[r2SCAN with independent particles and HSE06's gap, where absorption reaches 1 per μm] Ba2InAlO5 (space group P63/mmc, #194): E(α = 1 μm⁻¹) = 3.65 eV
[r2SCAN with independent particles and G0W0's gap, where absorption reaches 1 per μm] Zr2SnO5 (space group P21/c, #14), gap: G0W0, wavelength: 589, thickness: 500 (remark: by direct transitions alone, 0.21 eV above the indirect gap): E(α = 1 μm⁻¹) = 3.84 eV
[r2SCAN+rVV10 with independent particles and r2SCAN+rVV10's gap, where absorption reaches 1 per μm] Rb2SBr6 (space group Fm-3m) (remark: by direct transitions alone, 0.39 eV above the indirect gap): E(α = 1 μm⁻¹) = 1.86 eV
[r2SCAN+rVV10 with independent particles and HSE06's gap, where absorption reaches 1 per μm] Y6PtBr10 (space group P-1) (remark: by direct transitions alone, 0.15 eV above the indirect gap): E(α = 1 μm⁻¹) = 1.26 eV
[r2SCAN+rVV10 with independent particles and r2SCAN+rVV10's gap, where absorption reaches 1 per μm] LuCdInSe3 (space group Cmcm, #63) (remark: by direct transitions alone, 0.18 eV above the indirect gap): E(α = 1 μm⁻¹) = 1.83 eV
[r2SCAN with independent particles and HSE06's gap, where absorption reaches 1 per μm] delafossite CuGaO2 (remark: by direct transitions alone, 2.00 eV above the indirect gap): E(α = 1 μm⁻¹) = 4.45 eV
[r2SCAN with independent particles and optB86b-vdW's gap, where absorption reaches 1 per μm] α-SnO (space group P4/nmm, #129) (remark: by direct transitions alone, 1.88 eV above the indirect gap): E(α = 1 μm⁻¹) = 2.03 eV
[r2SCAN with independent particles and HSE06's gap, where absorption reaches 1 per μm] CuHgSeCl (space group Pbam, #55) (remark: 0.35 eV above the gap): E(α = 1 μm⁻¹) = 1.92 eV
[r2SCAN with independent particles and HSE06's gap, where absorption reaches 1 per μm] chalcopyrite CdSnP2 (space group I-42d, #122), gap: HSE06, wavelength: 589, thickness: 500: E(α = 1 μm⁻¹) = 1.26 eV
[r2SCAN with independent particles and r2SCAN's gap, where absorption reaches 1 per μm] KGeSiH (space group C2/m, #12) (remark: by direct transitions alone, 0.31 eV above the indirect gap): E(α = 1 μm⁻¹) = 1.64 eV
[r2SCAN with independent particles and rev-vdW-DF2's gap, where absorption reaches 1 per μm] InGaS2 (space group R3m): E(α = 1 μm⁻¹) = 1.29 eV
[r2SCAN+rVV10 with independent particles and HSE06's gap, where absorption reaches 1 per μm] IrReAs2Te2 (space group P21), gap: HSE06, wavelength: 589, thickness: 500 (remark: by direct transitions alone, 0.33 eV above the indirect gap): E(α = 1 μm⁻¹) = 1.27 eV